DFT results

Ni2(C8H20O4Sb)4 crystal, P-1 phase, molecular solid, 1 formula unit in each primitive cell by rev-vdW-DF2 -> mean Ni-O bond length 2.078 Å, shortest intermolecular Sb-H contact 3.20 Å, shortest intermolecular O-H contact 2.43 Å, shortest intermolecular H-H contact 2.24 Å